Task: estimate the DFT (r2SCAN) result for Na2SeO4 in Fddd.
Answer: net spin moment 0.00 Bohr magnetons per atom

Measurements on EuSO4 (BaSO4 type, Pnma) find a density of 5.409 g/cm³ (X-ray diffraction).
Q: What does DFT (r2SCAN) give for EuSO4 in F-43m?
A: The density is 4.58 g/cm3, the E_hull (compound itself excluded from the hull) is 249 meV/atom and the cohesive energy per atom is 4.85 eV per atom.

Q: What does DFT (r2SCAN) give for SnAu2Mn6 in Fmmm?
A: The net spin moment is 0.00 Bohr magnetons per atom.

Q: What does r2SCAN+rVV10 give for tetragonal AgCsCl2?
A: The net spin moment is 0.00 Bohr magnetons per atom.

Q: What does DFT (r2SCAN) give for Ir2InBiS6 in R3 (without spin polarization)?
A: The volume per atom is 20.6 Å^3/atom.

Q: What does DFT (r2SCAN) give for antiperovskite Ca3SbN?
A: The density is 3.74 g/cm3, the E_hull (compound itself excluded from the hull) is -130 meV/atom and the cohesive energy per atom is 4.02 eV per atom.

Q: What does DFT (r2SCAN) give for HfUGd2N4 in R3m (remark: the magnetic order is undecided)?
A: The net spin moment is 0.00 Bohr magnetons per atom.

Task: estimate the PBE with spin-orbit coupling, by independent particles and with the shift to HSE06's gap result for IrTe6Cl3 in R-3c (gap: HSE06, wavelength: 589, thickness: 500).
Answer: IPA optical dielectric constant including spin-orbit interaction 10.59

Task: estimate the DFT (r2SCAN) result for VCuKO4 in C2/c.
Answer: net spin moment 0.00 Bohr magnetons per atom

Task: estimate the DFT (r2SCAN) result for ZnBeCaSrSi2 in P2_1/m (without spin polarization).
Answer: volume per atom 21.4 Å^3/atom

Task: estimate the DFT-PBE result for C15 Fe2Y.
Answer: enthalpy of formation -0.07 eV per atom

Q: What does DFT (r2SCAN) give for SiPN3 in Cc?
A: The density is 2.99 g/cm3, the E_hull (compound itself excluded from the hull) is 8 meV/atom and the cohesive energy per atom is 5.30 eV per atom.